Calculated properties

ScMo3 (P4/nmm, #129) was studied in r²SCAN, where its bulk modulus equals 146 GPa.

Within r²SCAN+rVV10, LaAlN2 (P3121, #152) is found to have a magnetic moment of 0.00 μB per atom.

Within r²SCAN, β′-CuZn is found to have a shear modulus of 41 GPa and a Young's modulus of 111 GPa. In experiments on it, the shear modulus is 36.9 GPa (298 K, Hill average of single-crystal elastic constants, ultrasonic). In experiments on CuZn (bcc), the Young's modulus is 98.067 GPa (polycrystal).

Pb15Zr16O45(TeO3) (P1, #1) was studied in r²SCAN, where its shear modulus equals 53 GPa and its Young's modulus equals 133 GPa.

Within r²SCAN, Nb2Be17 (P63/mmc, #194) is found to have an energy of the cheapest swap of two unlike atoms of 3.66 eV.

Ti8Al4CN3 (P-3m1, #164) was studied in r²SCAN, where its formation energy equals -1.16 eV per atom.

Within r²SCAN, Ba3Ru2O7 (I4/mmm, #139) is found to have a density of 6.99 g/cm³, an energy above competing phases of 10 meV/atom, a cohesive energy of 5.41 eV/atom and a states at Fermi level of 0.17 per eV per atom.

Within r²SCAN+rVV10, RhPt2 (Cmcm, #63) is found to have a bulk modulus of 253 GPa.